Computed values

[HSE06 on r²SCAN+rVV10 geometries] vacuum-separated ZrO2 (011) slab containing 8 cation layers and constructed from the monoclinic structure (space group P21/c), 1 × (2 N replacing 3 O) per surface in a 38 Å² cell (remark: this method missed its lab check; the k-mesh can miss a band edge): ionisation potential from the bulk valence band maximum averaged over the two faces = 6.42 eV
[r²SCAN+rVV10] a free-standing (001) film of 6 cation layers cut from monoclinic (P21/c) HfO2, with 1 × (O added as a peroxide) on each face per 26 Å² cell (remark: not checked against measurements; the k-mesh can miss a band edge): two-surface average ionization energy (IE) = 7.28 eV, electron affinity averaged over both surfaces = 3.64 eV, computed energy gap (counting any surface states) = 3.64 eV
[one-shot HSE06 on r²SCAN+rVV10 orbitals and geometries] freestanding (101)-oriented Hf0.5Zr0.5O2 thin film 5 cation layers thick, cut from the ferroelectric orthorhombic Pca2_1 phase, spontaneous polarization along c, Hf/Zr/Hf/Zr plane sequence, bare slab (remark: this method missed its lab check; it may have no barrier to the lower form; only metastable; the k-mesh can miss a band edge): ionisation energy I from bulk Ev at the surface with positive bound charge = 6.99 eV, IE from the bulk valence band edge (P⁻ face) = 8.02 eV
[r²SCAN+rVV10] unsupported (001) slab of rutile TiO2 (space group P42/mnm) containing 16 cation layers, clean surface (remark: not checked against measurements; the k-mesh can miss a band edge): two-surface average ionization energy (IE) = 6.11 eV, electron affinity averaged over both surfaces = 3.75 eV, computed energy gap (counting any surface states) = 2.36 eV